Mg2SnTe4 (I-4, #82) by r2SCAN+rVV10 → V/N 35 Å³ per atom
CsBiO3 (Pm-3m, #221) by r2SCAN, from the Fermi surface → average plasma frequency 2.32 eV
ZnGa4Se5 (P-3m1) by HSE06+D3 → theoretical bandgap energy 1.6 eV
BeCo2O4 (P6_3mc, #186) by r2SCAN+U+rVV10 → lattice thermal conductivity along the most conductive direction at 300 K (BTE, r2SCAN+U) 66.19 W m-1 K-1
Rh3B2 (R-3c), spin-orbit: if heavy by phonons alone in r2SCAN, at 300 K → ρ_ph(300 K) from r2SCAN with any SOC correction 24.23 μΩ-cm, conduction-electron mean free path at 300 K calculated with r2SCAN plus any correction for spin-orbit interaction 5.5 nm
Tc5Si3 (P4/mmm), (103) surface by DFT (r2SCAN) → work function φ 4.7 eV
KW3Te3 (P6_3/m, #176) by r2SCAN+rVV10 → plasma frequency along the b axis 0.16 eV, c-axis plasma frequency 2.94 eV, highest plasma frequency ω_p in any direction 2.94 eV, plasma frequency ratio (largest/intermediate) 9.8
LiMgGa (Pnma, #62), (100) facet by DFT (r2SCAN) → specific surface energy 0.6 J/m^2